First-principles data

r²SCAN gives the (01-12) PtTa11N12 surface (R32) a surface energy of 2.16 J m-2.